Within LAK on r2SCAN geometries, an H atom (neighbours Ga at 1.57 Å (which has 3 O); nearest O at 2.73 and 2.86 Å) at an O vacancy holding one H (charge +1; as H on metal; the missing O was bonded to 2 In and 1 Ga; nearest metals Ga at 1.7 Å, In at 2.1 Å, Zn at 3.3 Å, In at 3.4 Å and In at 3.6 Å) in amorphous InGaZnO4 of low density (4.75 g/cm³) (remark: such values missed their lab check, which had only other elements; a learned potential made the glass; includes a lasting rearrangement of the glass) is found to have a quadrupole coupling C_Q of ²H of 0.073 MHz and a field-gradient asymmetry η of 0.06.